Computed values

Crystal & Space group & Theory & Formation energy [eV/atom] \\
\hline
orthorhombic Ni4Sb & Imma & r2SCAN & 0.00 \\